First-principles data

Within r²SCAN ΔSCF on r²SCAN+rVV10 geometries, an O atom (bonded to C, and to Si of the surface) of intact adsorbed tBuCOOH on dried amorphous SiO2, with strained, exposed Si and 1.4 free OH per nm² (coverage 0.69 per nm²) (remark: its lab check passed, but had no case like this; one small patch, and a learned potential made the glass; the surface is metastable, as it has a lower form; at best metastable, as a reacted form is lower) is found to have an O 1s BE (vs. E_vac of the adsorbate-free surface, one-point calibration to experiment) of 539.74 eV, an O 1s CLS relative to the substrate component of 1.57 eV, an O 1s XPS shift due to initial-state effects, measured from the substrate's own peak of 1.74 eV and a final-state term of ΔEB(O 1s) relative to the substrate peak of -0.17 eV.